Simulation summary

2nd TS of Al-N scission in AlN wet etching (etchant HBr, water solvent, cluster model Al(OH)2(H2O)-NH2), 3 further explicit waters, etchant at 1 mol/L, its parts already together, a path on which the metal first binds the new group; at this point: Al-N breaks; ωB97M-V/SMD//B3LYP-D4; WBI of the Al–N bond to the leaving group: 0.11; partial charge on the central Al from IAO population analysis: 1.33 e; intrinsic atomic orbital (IAO) charge of the departing nitrogen: -0.84 e
transition state of OH⁻-mediated Al-N bond scission in Al(OH)2(H2O)-NH2 (an AlN cluster model) in aqueous solution, 3 further explicit waters, etchant at 1 mol/L, hydrolysis; at this point: Al-N breaks; ωB97M-V/SMD//B3LYP-D4; WBI of the Al–N bond to the leaving group: 0.15; partial charge on the central Al from IAO population analysis: 1.46 e; intrinsic atomic orbital (IAO) charge of the departing nitrogen: -0.83 e
intermediate minimum along the reaction coordinate for Al–N scission by H3PO4 in the water-solvated AlN model cluster Al(OH)F(H2O)-NHAl(OH)2(H2O), 3 further explicit waters, etchant at 1 mol/L, a path on which the metal first binds the new group; at this point: with the bond whole and a new group other than water on the metal; ωB97M-V/SMD//B3LYP-D4; WBI of the Al–N bond to the leaving group: 0.40; partial charge on the central Al from IAO population analysis: 1.47 e; intrinsic atomic orbital (IAO) charge of the departing nitrogen: -1.04 e